{"formula": "Ca3MgTe4", "sg": "Cmmm", "case": "(201) surface", "xc": "DFT-r2SCAN", "E_vac − E_VBM [eV]": 4.97}
{"formula": "(110)-oriented TlSe-type thallium indium sulfide surface", "sg": "I4/mcm", "xc": "r²SCAN+rVV10", "E_vac − E_VBM [eV]": 4.81}
{"formula": "(110)-oriented LiBH₃ surface", "sg": "C2/m", "xc": "r²SCAN+rVV10", "E_vac − E_VBM [eV]": 6.00}
{"formula": "(100)-oriented SiSeS surface", "sg": "P2₁/c", "xc": "r²SCAN+rVV10", "E_vac − E_VBM [eV]": 6.45}
{"formula": "ScSbTe3", "sg": "Pnma", "case": "(001) surface", "xc": "r²SCAN+rVV10", "E_vac − E_VBM [eV]": 5.12}
{"formula": "(11-24)-oriented Bi₂Ba₄O₉ surface", "sg": "P6₃/mmc", "xc": "DFT-r2SCAN", "E_vac − E_VBM [eV]": 3.57}
{"formula": "(10-10)-oriented Tl₃OCl surface", "sg": "P6₃/mmc", "xc": "r²SCAN+rVV10", "E_vac − E_VBM [eV]": 5.08}
{"formula": "(100)-oriented elpasolite ScNaRb₂F₆ surface", "xc": "DFT-r2SCAN", "E_vac − E_VBM [eV]": 6.96}
{"formula": "(010)-oriented VCu₂RbS₄ surface", "sg": "Ama2", "xc": "DFT-r2SCAN", "E_vac − E_VBM [eV]": 4.34}
{"formula": "orthorhombic LaInO3", "sg": "Pnma", "case": "(121) surface", "xc": "DFT-r2SCAN", "E_vac − E_VBM [eV]": 6.01}
{"formula": "(100)-oriented BiAuNa₂ surface", "sg": "Cmcm", "xc": "DFT-r2SCAN", "E_vac − E_VBM [eV]": 2.52}
{"formula": "CdSiP2", "sg": "I-42d", "case": "(110) surface", "xc": "r²SCAN+rVV10", "E_vac − E_VBM [eV]": 5.75}
{"formula": "(001)-oriented GaBaH₅ surface", "sg": "Pmn2₁", "xc": "DFT-r2SCAN", "E_vac − E_VBM [eV]": 6.42}
{"formula": "(10-14)-oriented TlYB₂O₆ surface", "sg": "R-3", "xc": "DFT-r2SCAN", "E_vac − E_VBM [eV]": 6.65}
{"formula": "(110)-oriented Sc₂KF₇ surface", "sg": "Cmmm", "xc": "DFT-r2SCAN", "E_vac − E_VBM [eV]": 9.03}
{"formula": "(110)-oriented TaTiFeO₆ surface", "sg": "P4₂nm", "xc": "r²SCAN+U", "E_vac − E_VBM [eV]": 7.61}
{"formula": "(100)-oriented PbBa₂O₃ surface", "sg": "P-1", "xc": "DFT-r2SCAN", "E_vac − E_VBM [eV]": 4.54}
{"formula": "Sr2O(CN2)", "sg": "Pnma", "case": "(100) surface", "xc": "DFT-r2SCAN", "E_vac − E_VBM [eV]": 4.68}
{"formula": "(0001)-oriented 2H-tin(IV) sulfide surface", "sg": "P-3m1", "xc": "r²SCAN+rVV10", "E_vac − E_VBM [eV]": 7.08, "lab value": "SnS2 (P-3m1): ionisation energy 6.44 eV (single crystal, 300 K, slight surface contamination, possible band bending, XPS)"}
{"formula": "roquesite (copper indium disulfide)", "case": "(110) surface", "xc": "r²SCAN+rVV10", "E_vac − E_VBM [eV]": 5.22, "lab value": "CuInS2 (I-42d): ionisation energy 5.05 eV"}
{"formula": "(102)-oriented ordered ZnTe₀.₂₅Se₀.₇₅ surface", "sg": "I-42m", "xc": "DFT-r2SCAN", "E_vac − E_VBM [eV]": 5.79}
{"formula": "(310)-oriented Bi₂Se₃O₁₀ surface", "sg": "C2/c", "xc": "DFT-r2SCAN", "E_vac − E_VBM [eV]": 6.77}
{"formula": "(110)-oriented AlZnON surface", "sg": "Pmn2₁", "xc": "DFT-r2SCAN", "E_vac − E_VBM [eV]": 5.67}
{"formula": "(011)-oriented C₁₂H₇O₃F surface", "sg": "P-1", "xc": "r²SCAN+rVV10", "E_vac − E_VBM [eV]": 5.62}
{"formula": "(010)-oriented Fe₄Bi₂O₉ surface", "sg": "Pbam", "xc": "r²SCAN+U", "E_vac − E_VBM [eV]": 5.50}
{"formula": "(01-15)-oriented Bi₂Ba₃O₈ surface", "sg": "R-3m", "xc": "r²SCAN+rVV10", "E_vac − E_VBM [eV]": 6.04}
{"formula": "(001)-oriented RuCaO₄ surface", "sg": "P-1", "xc": "DFT-r2SCAN", "E_vac − E_VBM [eV]": 5.92}
{"formula": "(010)-oriented GaCdAgTe₃ surface", "sg": "Cm", "xc": "r²SCAN+rVV10", "E_vac − E_VBM [eV]": 5.33}
{"formula": "(102)-oriented ZnLaSbO surface", "sg": "P4/nmm", "xc": "DFT-r2SCAN", "E_vac − E_VBM [eV]": 3.46}
{"formula": "YRuO3", "sg": "Pnma", "case": "(110) surface", "xc": "DFT-r2SCAN", "E_vac − E_VBM [eV]": 3.98}
{"formula": "(10-10)-oriented calcium zinc oxysulfide surface", "sg": "P6₃mc", "xc": "DFT-r2SCAN", "E_vac − E_VBM [eV]": 5.43}
{"formula": "(010)-oriented CaSr₂P₄ surface", "sg": "Fdd2", "xc": "DFT-r2SCAN", "E_vac − E_VBM [eV]": 3.39}